| Compound | Space group | Method | Result |
|---|---|---|---|
| MgCm2VO6 | C2/m | r2SCAN+U shifted to the HSE06 gap | long-wavelength refractive index 2.20; high-frequency dielectric constant 4.83; optical constant n at 589 nm 2.26; static electronic birefringence 0.100; double refraction for 589 nm light 0.117; threshold energy for direct absorption of 1 per micrometer 3.10 eV |
| Li2NiNpO6 | No. 1 | r2SCAN+U shifted to the HSE06 gap | long-wavelength refractive index 2.63; high-frequency dielectric constant 6.91; optical constant n at 589 nm 3.27; static electronic birefringence 0.351; double refraction for 589 nm light 0.957; threshold energy for direct absorption of 1 per micrometer 1.87 eV |
| TlAsBr3 | No. 12 | r2SCAN+rVV10 shifted to the HSE06 gap | long-wavelength refractive index 2.15; high-frequency dielectric constant 4.64; optical constant n at 589 nm 2.30; static electronic birefringence 0.281; double refraction for 589 nm light 0.362; Abbe's number 8.9 |
| ordered Ba1.5Ca0.5CoO4 | No. 164 | r2SCAN+U shifted to the HSE06 gap | long-wavelength refractive index 2.03; high-frequency dielectric constant 4.10; optical constant n at 589 nm 2.12; static electronic birefringence 0.125; double refraction for 589 nm light 0.142; Abbe's number 12 |
| Mn3Sb5O9I3 | No. 2 | r2SCAN+U+rVV10 shifted to the HSE06 gap | long-wavelength refractive index 2.22; high-frequency dielectric constant 4.91; optical constant n at 589 nm 2.33; static electronic birefringence 0.202; double refraction for 589 nm light 0.270; Abbe's number 14 |
| NaOsF6 | No. 225 | r2SCAN shifted to the HSE06 gap | long-wavelength refractive index 1.46; high-frequency dielectric constant 2.14; optical constant n at 589 nm 1.48; Abbe's number 37; threshold energy for direct absorption of 1 per micrometer 3.83 eV; theoretical optical absorption onset relative to E_g 0.17 eV |
| Na3Pb2US6 | No. 12 | r2SCAN shifted to the HSE06 gap | long-wavelength refractive index 2.51; high-frequency dielectric constant 6.29; optical constant n at 589 nm 2.73; static electronic birefringence 0.235; double refraction for 589 nm light 0.338; threshold energy for direct absorption of 1 per micrometer 2.42 eV |
| CsOsHCl6 | No. 2 | r2SCAN+rVV10 shifted to the HSE06 gap | long-wavelength refractive index 2.00; high-frequency dielectric constant 3.98; optical constant n at 589 nm 2.10; static electronic birefringence 0.205; double refraction for 589 nm light 0.177; threshold energy for direct absorption of 1 per micrometer 1.67 eV |
| La4Hf3O12 | No. 2 | r2SCAN shifted to the HSE06 gap | long-wavelength refractive index 2.01; high-frequency dielectric constant 4.04; optical constant n at 589 nm 2.04; static electronic birefringence 0.034; double refraction for 589 nm light 0.036; Abbe's number 43 |
| RbNa2AuO2 | Pnnm | r2SCAN shifted to the HSE06 gap | long-wavelength refractive index 1.87; high-frequency dielectric constant 3.51; optical constant n at 589 nm 1.94; static electronic birefringence 0.104; double refraction for 589 nm light 0.121; Abbe's number 18 |
| Y3IrO6 | R-3 | r2SCAN shifted to the HSE06 gap | long-wavelength refractive index 2.07; high-frequency dielectric constant 4.27; optical constant n at 589 nm 2.11; static electronic birefringence 0.057; double refraction for 589 nm light 0.063; Abbe's number 33 |
| CsZn5Cl11 | No. 12 | r2SCAN+rVV10 shifted to the HSE06 gap | long-wavelength refractive index 1.78; high-frequency dielectric constant 3.17; optical constant n at 589 nm 1.81; static electronic birefringence 0.052; double refraction for 589 nm light 0.055; Abbe's number 41 |
| Ge7Si25 | No. 1 | r2SCAN shifted to the HSE06 gap | long-wavelength refractive index 3.40; high-frequency dielectric constant 11.6; optical constant n at 589 nm 3.88; static electronic birefringence 0.004; double refraction for 589 nm light 0.012; threshold energy for direct absorption of 1 per micrometer 2.53 eV |
| KBe2MoF8 | No. 148 | r2SCAN+U shifted to the HSE06 gap | long-wavelength refractive index 1.46; high-frequency dielectric constant 2.14; optical constant n at 589 nm 1.47; static electronic birefringence 0.006; double refraction for 589 nm light 0.006; Abbe's number 77 |
| Sn(SH)I | No. 12 | r2SCAN+rVV10 shifted to the HSE06 gap | long-wavelength refractive index 2.63; high-frequency dielectric constant 6.91; optical constant n at 589 nm 2.93; static electronic birefringence 0.195; double refraction for 589 nm light 0.316; threshold energy for direct absorption of 1 per micrometer 2.33 eV |
| Cs2BaPuO6 | Fm-3m | r2SCAN shifted to the HSE06 gap+SOC | long-wavelength refractive index 2.00; high-frequency dielectric constant 4.02; optical constant n at 589 nm 2.12; threshold energy for direct absorption of 1 per micrometer 2.60 eV; theoretical optical absorption onset relative to E_g 0.55 eV; threshold energy for direct absorption of 10 per micrometer 2.78 eV |